HSE06 hybrid DFT gives TlGaGeF6 [C2] a computed Eg^dir of 5.75 eV, a computed Eg (with SOC) of 5.36 eV and a computed direct band gap with SOC of 5.49 eV. r2SCAN meta-GGA gives Pb3(B3O7)(NO3) [Pnma] a computed Eg^dir of 3.56 eV and a computed Eg (with SOC) of 3.40 eV. r2SCAN+U gives Pb8Fe3F24 [P-1] a total spin magnetic moment with spin-orbit coupling of 6.00 μB per formula unit. r2SCAN+rVV10 gives YSe2Cl2 [C2/m] a formation energy from the elements of -1.74 eV atom⁻¹. r2SCAN meta-GGA predicts that gersdorffite-P213 (NiAsS) has a magnetization M of 0.06 Bohr magnetons per atom. r2SCAN meta-GGA predicts that η′-Cu6Sn5 has an interband ε2 at 0.5 eV of 132, an interband ε2 at 0.75 eV of 71, an interband ε2 at 1 eV of 44, an interband ε2 at 1.25 eV of 40, an interband ε2 at 1.5 eV of 40 and an interband ε2 at 2 eV of 24. r2SCAN+rVV10 predicts that KHg2RuCl8 [P-1] has an energy separation to the next valence band of the same spin of 0.04 eV. r2SCAN+rVV10 gives C26H12N4S2 [P-1] a 3p orbital population per S atom (occupied states) of 3.8 and a sulfur 3p band centre (filled states only, valence band top at zero) of -3.69 eV. r2SCAN+rVV10 gives InSb-IV [Cmcm] a 5s orbital population per In atom (occupied states) of 1.3, a normalized first moment of the occupied In 5s projected density of states about EF of -4.99 eV, a 5p orbital population per In atom (occupied states) of 1.7, a 5s orbital population per Sb atom (occupied states) of 1.6, a normalized first moment of the occupied Sb 5s projected density of states about EF of -9.17 eV and a 5p orbital population per Sb atom (occupied states) of 3.3. r2SCAN meta-GGA gives Y2CuSn6 [Cmmm] an average Bader charge of Y of 1.55 e, an average Bader charge of Cu of -0.35 e and an average Bader charge of Sn of -0.46 e. r2SCAN meta-GGA gives KSc2InS4 [P-6m2] a Sc NQCC (absolute value) of 1.97 MHz, a maximum scandium nuclear quadrupole resonance (NQR) frequency of 0.423 MHz, an electric field gradient Vzz at In of -2.89 ×10²¹ V/m², an electric field gradient asymmetry η at the indium nucleus of 0.00, an In NQCC (absolute value) of 53.9 MHz and a maximum indium nuclear quadrupole resonance (NQR) frequency of 8.98 MHz. r2SCAN meta-GGA gives Fe3RhAs4 [Pm] a 3d orbital population per Fe atom (occupied states) of 6.8, a normalized first moment of the occupied Fe 3d projected density of states about EF of -2.67 eV, a 4d orbital population per Rh atom (occupied states) of 8.3, a normalized first moment of the occupied Rh 4d projected density of states about EF of -3.26 eV, a 4s orbital population per As atom (occupied states) of 1.7 and a normalized first moment of the occupied As 4s projected density of states about EF of -11.98 eV. r2SCAN meta-GGA gives narsarsukite (Na2TiSi4O11) a mean Na Bader volume of 8.7 Å³, a mean Ti Bader volume of 7.0 Å³, a mean Si Bader volume of 2.7 Å³ and a mean O Bader volume of 17.0 Å³. r2SCAN meta-GGA gives NaPuMo2O8 [I-4] a conduction-band effective mass parallel to the ab plane of 6.6 m_e and an effective electron mass in the c direction of 15 m_e. r2SCAN+rVV10 predicts that CaY2Po4 [P2/m] has a formation energy from the elements of -1.42 eV atom⁻¹. r2SCAN meta-GGA gives Ti6CoSe2 [P-62m] a nearest-neighbour bond length d(Ti–Co) of 2.39 Å and a nearest-neighbour bond length d(Ti–Se) of 2.66 Å.